1. orthorhombic Nb3Co4Ge4 (Immm): GGA-PBEsol E_f -0.44 eV/atom
2. rhombohedral Zr4C3P (R-3m): GGA-PBEsol E_f -1.06 eV/atom
3. NbMo2Se2Te4 (P3m1): rVV10 E_f -0.37 eV/atom
4. orthorhombic CuMnZrS4 (Imma): PET-OMat-S (machine-learned potential) E_f -0.93 eV/atom
5. orthorhombic RuW3Ni2Co2Al8 (Fmmm): GGA-PBEsol E_f -0.30 eV/atom
6. trigonal Hf2WS2Se4 (P3m1): PET-OMat-S (machine-learned potential) (remark: doubtful: it includes the strain energy of another functional's geometry) E_f -0.99 eV/atom
7. tetragonal Y4AlBi5 (I4/m): PET-OMAD-S (machine-learned potential) E_f -0.66 eV/atom
8. CsBiS2 (R3m): RPA@r2SCAN (remark: doubtful: it includes the strain energy of another functional's geometry) E_f -0.96 eV/atom
9. trigonal Cu4Ag3Sn3 (P3m1): LDA (remark: doubtful: it includes the strain energy of another functional's geometry) E_f 0.15 eV/atom
10. monoclinic Be2Si2BiAs3 (C2): PBEsol+D3(BJ) (remark: doubtful: it includes the strain energy of another functional's geometry) E_f 0.00 eV/atom
11. trigonal NbMoSiC3 (P3m1), P3m1 order with 36% unlike pairs: PET-OMat-S (machine-learned potential) E_f 0.23 eV/atom
12. monoclinic HfSnPt2S8 (C2/m): rev-vdW-DF2 E_f -0.76 eV/atom
13. tetragonal Y2OS2 (P4/nmm): HSE06+D3(BJ) E_f -2.92 eV/atom
14. tetragonal La3Mn2N3P2 (I4/mmm): MACE-MPA-0 (machine-learned potential) E_f -1.23 eV/atom
15. Au2CdGeS4 (Pmn21): GGA-PBEsol E_f -0.23 eV/atom
16. monoclinic Mn4P3 (C2/m): PET-OMat-S (machine-learned potential) E_f -0.55 eV/atom
17. orthorhombic Ba2SrAg3In9 (Fmm2): PET-MAD-S 1.6 (machine-learned potential) E_f -0.46 eV/atom
18. Mo2Co3Si Laves phase: r²SCAN E_f -0.20 eV/atom
19. orthorhombic LaMnCuP2 (F222): MACE-MPA-0 (machine-learned potential) E_f -0.83 eV/atom
20. monoclinic Ta2Ni7 (C2/m): LDA (remark: doubtful: it includes the strain energy of another functional's geometry) E_f -0.33 eV/atom
21. orthorhombic ordered Sc0.2Al0.8N (Immm): LAK E_f -1.43 eV/atom
22. Mg2KAlTe4 (I-42m): optPBE-vdW E_f -0.83 eV/atom
23. tetragonal Mn2FeNi3 (P4/mmm): LDA (remark: doubtful) E_f 0.02 eV/atom
24. tetragonal Ca2Pd3AgGa4 (P-4m2): PET-OMAD-S (machine-learned potential) E_f -0.63 eV/atom
25. hexagonal tin ditelluride (P63mc): MACE-MPA-0 (machine-learned potential) (remark: doubtful: it includes the strain energy of another functional's geometry) E_f -0.13 eV/atom
26. monoclinic Sn4Zn2S3Se3 (C2/m): r²SCAN E_f -0.42 eV/atom
27. trigonal ZrPt2Se3Te3 (P3m1): r2SCAN+rVV10 E_f -0.62 eV/atom
28. Sr2TiPtO6 (Fm-3m): r²SCAN E_f -2.62 eV/atom
29. monoclinic Ti2Fe3Co2 (Cm): r²SCAN (remark: doubtful) E_f -0.12 eV/atom
30. rhombohedral BaSrSbI (R3m): r2SCAN+rVV10+SOC E_f -1.72 eV/atom
31. orthorhombic cesium monouranate (Cmmm): r2SCAN+D4 (remark: doubtful: it includes the strain energy of another functional's geometry) E_f -2.74 eV/atom; vs lab value: Cs2UO4 (I4/mmm): formation enthalpy = -461 kcal/mol (298 K)
32. orthorhombic SrYAuS3 (Cmcm): WC (remark: doubtful: it includes the strain energy of another functional's geometry) E_f -1.63 eV/atom